a-SiO2 functionalized with OH at 4.1 groups/nm², O atom (in C2H7O2Si; bonded to H and Si; donating an H bond to O) of the adsorbed product of the step O-SiMe(OMe)2* + H2O → O-SiMe(OH)(OMe)* + MeOH (earlier: SiMe(OMe)3 binds at O-H and loses OMe as MeOH), coverage 0.69 per nm² by HSE06 ΔSCF on r2SCAN+rVV10 geometries (remark: its lab check passed, but had no case like this; one small patch, and a learned potential made the glass; the surface is metastable, as it has a lower form; the product may have lower forms) -> binding energy Eb of the oxygen 1s level with respect to the vacuum level of the surface without adsorbates (calibrated to one measured line) 537.90 eV, EB(O 1s) − EB(substrate O 1s) -0.27 eV
hydroxylated monoclinic HfO2 (001) facet with 7.6 μ-OH groups per nm², surface O atom (bonded to H and 2 Hf, and to Ta of the adsorbate; 0.1 Å above the adsorbate-free surface's top heavy atom) beside the adsorbed product of the step O-H* + Ta(NtBu)(NEt2)3 → O-Ta(NtBu)(NEt2)2* + HNEt2, coverage 0.95 per nm² by HSE06 ΔSCF on r2SCAN+rVV10 geometries (remark: its lab check passed, but had no case like this; the product may have lower forms) -> binding energy Eb of the oxygen 1s level with respect to the vacuum level of the surface without adsorbates (calibrated to one measured line) 537.30 eV, EB(O 1s) − EB(substrate O 1s) 1.99 eV